Within PBE0-D3(BJ)/SMD//B3LYP-D4, the Ge wet-etch step modeled by Ge-Ge cleavage of the GeHF₂-GeH₃ cluster with F⁻(aq) (associative pathway, 3 additional explicit waters, etchant concentration 1 mol/L) (remark: this method missed its lab check) is found to have a free energy of the pre-reaction complex with respect to the isolated reactants at 25 °C of 38.4 kJ/mol, a relative Gibbs energy of intermediate 1 (adduct, 25 °C, separated reactants = 0) of 14.1 kJ/mol, a ΔG‡(TS2) with respect to the separated reactants for Ge–O bond formation at 25 °C of 67.8 kJ/mol, a ΔG(IM2) relative to isolated reactants (adduct, T = 25 °C) of 62.8 kJ/mol, a Gibbs energy of the third transition state relative to the separated reactants (Ge-Ge breaks, 25 °C) of 130.5 kJ/mol and an INT3 free energy at 25 °C referenced to infinitely separated reactants (after bond scission, with a new group on the reaction center) of 114.4 kJ/mol.
W on C's site in C (Fd-3m) was studied in r²SCAN with HSE06 band edges (remark: spin-orbit coupling matters here, and is left out; less sure for a partly filled d or f shell; the host's gap may be too narrow), where its transition level ε(+/0) measured from the VBM equals 1.36 eV and its transition level ε(+/0) measured down from the CBM equals 3.94 eV.